crystal & symmetry & case & functional & enthalpy of formation [eV atom⁻¹] & measured \\
\hline
LiBeH3 & R-3 & - & r2SCAN meta-GGA & -0.25 & - \\
Zn$_2$NI & Pnma, orthorhombic & - & DFT (PBE) & -0.22 & - \\
Cs2PbCdF6 & Fm-3m & - & DFT (PBE) & -2.48 & - \\
Ag$_2$HgGeTe$_4$ & I$\bar{4}$, tetragonal & - & r2SCAN meta-GGA & -0.13 & - \\
CuNpO$_4$ (copper neptunium oxide) & P2$_1$/c, monoclinic & - & r2SCAN meta-GGA & -2.24 & - \\
Tl$_2$PtSe$_2$ (thallium platinum selenide) & Cmmm, orthorhombic & - & r2SCAN+rVV10 & -0.42 & - \\
CuMoO$_4$-III & - & - & r2SCAN meta-GGA & -1.65 & formation enthalpy = -225 kcal/mol (298 K) \\
Sr$_2$TeBr$_2$ & P$\bar{3}$m1, trigonal & - & r2SCAN meta-GGA & -2.25 & - \\
LiSnBO$_3$ & P$\bar{1}$, triclinic & - & r2SCAN meta-GGA & -2.16 & - \\
Rb$_2$NaPbF$_6$ (rubidium sodium lead fluoride) & Fm$\bar{3}$m, cubic & - & r2SCAN meta-GGA & -2.70 & - \\
Ti$_2$CuAlB$_6$ (titanium copper aluminum boride) & Pmmm, orthorhombic & spin polarisation off & r2SCAN meta-GGA & -0.59 & - \\
Ni2In-type MnCoSi & - & - & DFT (PBE) & -0.40 & - \\
TaOs intermetallic & P4/mmm, tetragonal & - & r2SCAN meta-GGA & -0.26 & - \\
BeB$_2$N$_2$ & P3m1, trigonal & - & r2SCAN meta-GGA & -0.66 & - \\
cubic Cs2NaAlF6 & Fm-3m & - & DFT (PBE) & -3.13 & - \\
EuMg$_5$Bi$_2$Sb$_2$ (europium magnesium bismuth antimonide) & P$\bar{3}$m1, trigonal & - & r2SCAN meta-GGA & -0.62 & - \\
CePt$_3$B (cerium platinum boride) & P4mm, tetragonal & - & DFT (PBE) & -0.87 & - \\
RbLiSiF$_6$ & F$\bar{4}$3m, cubic & - & r2SCAN meta-GGA & -3.33 & - \\
rock salt BaTe & - & - & r2SCAN+rVV10 & -2.11 & formation enthalpy = -64.4 kcal/mol, or -1.4 eV/atom (298 K) \\
MgV$_4$O$_5$ (magnesium vanadium oxide) & P3m1, trigonal & - & r2SCAN+U & -2.29 & - \\
NaAgTe (sodium silver telluride) & Pnma, orthorhombic & - & HSEsol & -0.66 & - \\
Ni$_4$H$_3$ (nickel hydride) & Pm$\bar{3}$m, cubic & - & DFT (PBE) & -0.01 & - \\
BaNbO$_3$ (barium niobium oxide) & P6$_3$/mmc, hexagonal & - & r2SCAN meta-GGA & -3.04 & - \\
Ti$_6$Pt$_2$B (titanium platinum boride) & P$\bar{6}$2m, hexagonal & - & DFT (PBE) & -0.55 & - \\
Na$_3$MnO$_4$ (sodium manganese oxide) & Pmn2$_1$, orthorhombic & - & r2SCAN meta-GGA & -1.85 & - \\
LuF3 & Pnma & - & r2SCAN+D4 & -4.37 & formation enthalpy = -1701 kJ/mol, or -4.407 eV/atom (orthorhombic) \\
LiInSnTe$_4$ (lithium indium tin telluride) & I$\bar{4}$, tetragonal & - & r2SCAN+rVV10 & -0.48 & - \\
Rb$_2$AgF (rubidium silver fluoride) & R$\bar{3}$m, rhombohedral & - & r2SCAN meta-GGA & -1.26 & - \\
NaNiRhAs$_2$ (sodium nickel rhodium arsenide) & I$\bar{4}$m2, tetragonal & spin polarisation off & r2SCAN meta-GGA & -0.45 & - \\
perovskite Ti$_3$AlN & - & - & r2SCAN meta-GGA & -1.03 & - \\
Pd$_7$Se$_2$ (palladium selenide) & P2$_1$/c, monoclinic & - & r2SCAN meta-GGA & -0.17 & - \\
BeWO$_4$ (beryllium tungsten oxide) & I4$_1$/amd, tetragonal & - & DFT (PBE) & -2.23 & - \\